* Cs₃Rb₃Au₄I₂ (space group C2/m): PBEsol transverse speed of sound in a polycrystal 0.952 km/s, elastic Debye temperature 88.29 K
* SrCaSn3O8 (space group Cm): rigid-ion Morse (force field) transverse speed of sound in a polycrystal 2.843 km/s, elastic Debye temperature 388.2 K
* In₂GaAl₂N₅ (space group I-4m2): PBEsol transverse speed of sound in a polycrystal 3.802 km/s, elastic Debye temperature 544.4 K
* HgMgZn₂SeTe₃ (space group Pm): PBEsol transverse speed of sound in a polycrystal 1.731 km/s, elastic Debye temperature 187.6 K